Computed values

## gaseous IrF(NH2), name: amidofluoroiridium
PBE0-D3(BJ)//ωB97X-D3(BJ) results
remark: not checked against measurements
anion vertical detachment energy: 2.16 eV

## gaseous (SiF3)2O, name: hexafluorodisiloxane
B2GP-PLYP-D3(BJ)//ωB97X-D3(BJ) results
remark: not checked against measurements; the ion is at best metastable
anion vertical detachment energy: 2.79 eV

## gaseous FeH(CO)3, name: tricarbonylhydridoiron
r²SCAN-D4//ωB97X-D3(BJ) results
remark: not checked against measurements; a ground state's spin is unsure
anion vertical detachment energy: 3.02 eV

## gaseous BF(OH2), name: aquafluoroboron
r²SCAN-D4//ωB97X-D3(BJ) results
remark: not checked against measurements
anion vertical detachment energy (the anion is in loosely held pieces): 1.47 eV

## gaseous FeCl(CO)3, name: tricarbonylchloroiron
PBE0-D3(BJ)//ωB97X-D3(BJ) results
remark: not checked against measurements
anion vertical detachment energy: 3.26 eV

## gaseous SrI, name: strontium monoiodide
r²SCAN-D4//ωB97X-D3(BJ) results
remark: not checked against measurements; probably a little low, as the bonds to iodine come out too short
anion vertical detachment energy: 1.06 eV

## gaseous SiH2(PMe3), name: dihydrido(trimethylphosphine)silicon
CCSD(T)//ωB97X-D3(BJ) results
remark: not checked against measurements; the ion is at best metastable
anion vertical detachment energy (the anion is in loosely held pieces): 1.28 eV

## gaseous HfMe2, name: dimethylhafnium
B2GP-PLYP-D3(BJ)//ωB97X-D3(BJ) results
remark: not checked against measurements
anion vertical detachment energy: 0.42 eV